Computed values

thermal (plasma-free) ALD of Ir on Ir(111), IrCl(CO)3 + Si2H6 chemistry, doses: 10 Pa for 2 s then 100 Pa for 10 s, with 5 s purges / a mean-field microkinetic model on r2SCAN+rVV10//rev-vdW-DF2 (worse than guessing on published processes) (remark: this model missed its lab check; the model has no sink for the precursor's carbon, so any that stays limits growth; some by-products' volatility is assumed; unlimited, CVD-like growth from an endless supply of gas, with solid IrSi favoured) / net Ir growth per cycle (200 °C): 34 atoms/nm²